GaSnF$_{7}$ in P2$_{1}$ / r2SCAN+rVV10 / electron DOS mass: 0.45 m₀ / hole DOS mass: 12.92 m₀ / closest approach in energy of the next band to the lowest conduction band in the vicinity of the CBM: 2.41 eV / effective electron mass m$_{n}$* in the direction of lowest mass: 0.44 m₀ / electron effective mass in the heaviest direction: 0.47 m₀ / energy of the lowest opposite-spin conduction state above the conduction band minimum: 0.00 eV
SrSnF6 in R-3 / DFT-r2SCAN / electron DOS mass: 0.64 m₀ / hole DOS mass: 45.40 m₀ / effective electron mass m$_{n}$* in the direction of lowest mass: 0.60 m₀ / electron effective mass in the heaviest direction: 0.68 m₀ / energy of the lowest opposite-spin conduction state above the conduction band minimum: 0.00 eV / minimum VB1–VB2 splitting over states near the VBM: 0.00 eV
InAl2As3 in Cmc21 / r2SCAN, without spin-orbit coupling, at 300 K / electron DOS mass: 0.22 m₀ / hole DOS mass: 1.13 m₀
ZnThN2 in P3m1 / a calculation of effective masses (r2SCAN on HSE06's structure, without spin-orbit coupling) / electron DOS mass: 0.38 m₀ / hole DOS mass: 2.98 m₀ / average hole effective mass: 0.75 m₀ / closest approach in energy of the next band to the lowest conduction band in the vicinity of the CBM: 2.04 eV / effective electron mass m$_{n}$* in the direction of lowest mass: 0.33 m₀ / electron effective mass in the heaviest direction: 0.55 m₀
TlGeCl$_{3}$ in Pna2$_{1}$ / r2SCAN+rVV10, without spin-orbit coupling, at 300 K / electron DOS mass: 1.81 m₀ / hole DOS mass: 0.63 m₀
Sr4Nd4Ga3AlO16 in P1 / DFT-r2SCAN / electron DOS mass: 0.66 m₀ / hole DOS mass: 2.77 m₀ / averaged hole mass from the r2SCAN meta-GGA: 1.76 m₀ / closest approach in energy of the next band to the lowest conduction band in the vicinity of the CBM: 0.33 eV / effective electron mass m$_{n}$* in the direction of lowest mass: 0.55 m₀ / electron effective mass in the heaviest direction: 0.91 m₀
SrO in P6$_{3}$/mmc / a calculation of effective masses (r2SCAN on HSE06's structure, without spin-orbit coupling) / electron DOS mass: 1.38 m₀ / hole DOS mass: 4.89 m₀ / average hole effective mass: 4.36 m₀ / closest approach in energy of the next band to the lowest conduction band in the vicinity of the CBM: 0.00 eV / effective electron mass m$_{n}$* in the direction of lowest mass: 0.58 m₀ / electron effective mass in the heaviest direction: 0.71 m₀ [measured: SrO (Fm-3m): electron mass 0.77 m_e (polaron, Hall mobility)]
Cu$_{3}$Ga$_{4}$Al$_{7}$O$_{18}$ in C2/m / DFT-r2SCAN / electron DOS mass: 0.43 m₀ / hole DOS mass: 11.72 m₀ / closest approach in energy of the next band to the lowest conduction band in the vicinity of the CBM: 0.91 eV / effective electron mass m$_{n}$* in the direction of lowest mass: 0.42 m₀ / electron effective mass in the heaviest direction: 0.49 m₀ / energy of the lowest opposite-spin conduction state above the conduction band minimum: 0.00 eV
MgCdTe2 in I-42d / r2SCAN+rVV10, without spin-orbit coupling, at 300 K / electron DOS mass: 0.16 m₀ / hole DOS mass: 2.15 m₀
Zn$_{2}$Sb(BO$_{3}$)$_{3}$ in P$\bar{3}$c1 / r2SCAN+rVV10 / electron DOS mass: 0.93 m₀ / hole DOS mass: 4.83 m₀ / closest approach in energy of the next band to the lowest conduction band in the vicinity of the CBM: 0.00 eV / effective electron mass m$_{n}$* in the direction of lowest mass: 0.56 m₀ / electron effective mass in the heaviest direction: 3.23 m₀ / energy of the lowest opposite-spin conduction state above the conduction band minimum: 0.00 eV
AlAsO$_{4}$ in R$\bar{3}$ / r2SCAN+rVV10 / electron DOS mass: 0.46 m₀ / hole DOS mass: 11.49 m₀ / closest approach in energy of the next band to the lowest conduction band in the vicinity of the CBM: 1.80 eV / effective electron mass m$_{n}$* in the direction of lowest mass: 0.45 m₀ / electron effective mass in the heaviest direction: 0.53 m₀ / energy of the lowest opposite-spin conduction state above the conduction band minimum: 0.00 eV
GaVI$_{2}$Br in Cmcm / r2SCAN+rVV10 / electron DOS mass: 2.15 m₀ / hole DOS mass: 1.59 m₀ / closest approach in energy of the next band to the lowest conduction band in the vicinity of the CBM: 0.22 eV / effective electron mass m$_{n}$* in the direction of lowest mass: 1.08 m₀ / electron effective mass in the heaviest direction: 2.97 m₀ / energy of the lowest opposite-spin conduction state above the conduction band minimum: 0.67 eV